First-principles data

| crystal | space group | case | functional | remark | result |
|---|---|---|---|---|---|
| tetragonal Cs2N3I | P4/mbm | - | SevenNet-0 (machine-learned potential) | - | shear modulus (Hill average) 5.36 GPa; Young's modulus (Hill average) 13.31 GPa; elastic constant C11 17.49 GPa; elastic constant C12 6.42 GPa; elastic constant C13 3.78 GPa; elastic constant C33 15.08 GPa |
| orthorhombic BaPbSn2O6 | Pmm2 | - | SevenNet-l3i5 (machine-learned potential) | - | shear modulus (Hill average) 77.19 GPa; Young's modulus (Hill average) 191.9 GPa; Poisson's ratio (Hill average) 0.243; longitudinal speed of sound in a polycrystal 5.418 km/s; transverse speed of sound in a polycrystal 3.155 km/s; elastic Debye temperature 427.2 K |
| tetragonal BaLaFe4O7 | I-4 | - | DFT-r2SCAN | - | density 5.424 g/cm³; mean distance to the nearest neighbour 2.039 Å; lattice constant a 6.321 Å; lattice constant c 9.372 Å; mean distance from the La site to its 6 nearest neighbours 2.383 Å |
| triclinic CoAg2Sb8 | P-1 | fixed CoNi2Sb8 cell | DFT-HSE06 | - | calculated band gap 0.00 eV |
| trigonal SiC | P3m1 | applied [11-20]–[0001] shear of +2.25% | MACE-MPA-0 (machine-learned potential) | - | energy relative to the unstrained cell 2.263 meV/atom; shear stress 3.054 GPa |
| Au3In2 | R-3m | - | PET-MAD-S 1.6 (machine-learned potential) | doubtful: it relaxed to a cell whose proportions differ from the given one's by over 8%; without LO-TO splitting | highest zone-center phonon 127 cm-1 |
| orthorhombic Zr2MnIr2NiAl2 | Fmm2 | - | DFT-PBEsol | - | volume 14.7 Å³/atom |
| trigonal CsTlTaCl6 | P3m1 | -1.5% (0001) biaxial strain | DFT-r2SCAN | - | density of states within about 0.2 eV of the Fermi level 1.066 states/eV per atom; energy relative to the unstrained cell 2.140 meV/atom; mean in-plane stress, positive in tension -0.700 GPa |
| HfZrPtS6 | Cm | - | rVV10 | - | formation energy -1.24 eV/atom |
| alpha-B2O3 | - | uniaxially strained by -3% along [0001] | DFT-r2SCAN | - | mean transverse strain 0.189 % |
| cubic Mo3Hg | Pm-3n | - | DFT-r2SCAN | - | density 12.38 g/cm³; mean distance to the nearest neighbour 2.614 Å; lattice constant a 5.079 Å; mean distance from the Hg site to its 12 nearest neighbours 2.839 Å |
| tetragonal Hf2CoIn | P4/mmm | ferromagnetic | DFT-HSE06 | - | magnetic moment 0.32 μB/atom |
| trigonal Pt2ZnAl2 | P-3m1 | at 8 GPa | DFT-PBEsol | - | bulk modulus 198 GPa |
| monoclinic ordered Hg0.2Zn0.8Se0.2Te0.8 | Cm | - | MACE-MPA-0 (machine-learned potential) | - | formation energy -0.46 eV/atom |
| monoclinic In4AlN3As2 | Cm | - | r²SCAN+SOC | - | density of states within about 0.2 eV of the Fermi level 0.063 states/eV per atom |
| rhombohedral Bi2Sn3P6 | R3m | - | DFT-r2SCAN | - | volume 22.6 Å³/atom |
| hexagonal Na3Ca3Sb2Bi | P-62m | - | rVV10+U+SOC | - | electron effective mass 0.11 m_e |
| NaLaIn2I6 | R3 | -3% uniaxial strain along [0001] | PET-OMat-S (machine-learned potential) | - | volume 46.3 Å³/atom |
| trigonal ordered Sc2Ni3Si0.5Ge0.5 | P-3m1 | - | DFT (LDA) | - | calculated band gap 0.00 eV |
| tetragonal ordered ZrCuGe0.5Si0.5Sb | P-4m2 | - | DFT-HSE06 | without LO-TO splitting | highest zone-center phonon 301 cm-1 |
| monoclinic ordered PbMg0.5Cd0.5SnSe3 | C2 | -1% (010) biaxial strain | PET-OMat-S (machine-learned potential) | - | energy relative to the unstrained cell 1.378 meV/atom; mean in-plane stress, positive in tension -0.832 GPa |
| Fe2Co2In | R-3m | - | PBEsol+SOC | - | magnetic moment 1.59 μB/atom |
| monoclinic Mn2Fe2Pt4Ni5 | Cm | - | DFT-PBEsol | - | formation energy -0.13 eV/atom |
| orthorhombic Ni2Se | Cmcm | - | r²SCAN+rVV10 | - | longest distance from Ni to its first shell of neighbours 2.513 Å |